First-principles data

Compound  Space group  System  Theory  Result
IGZO  No. 10  complex formed by a F interstitial defect and a Sn dopant on a Ga site, Ga and Zn ordered in rows, charge +1, spin 1/2, about Cs symmetry  r2SCAN on HSE06 geometries  total fluorine spin population 0.02 electrons; total gallium spin population -0.02 electrons; total indium spin population 0.00 electrons; total oxygen spin population 0.97 electrons; total tin spin population 0.00 electrons; total zinc spin population 0.02 electrons
low quartz (silica)  -  complex formed by a F interstitial defect and a Mg dopant on a Si site, charge -2, spin 1/2, about C1 symmetry  r2SCAN on HSE06 geometries  total fluorine spin population 0.12 electrons; total magnesium spin population 0.00 electrons; total oxygen spin population 0.90 electrons; total silicon spin population -0.02 electrons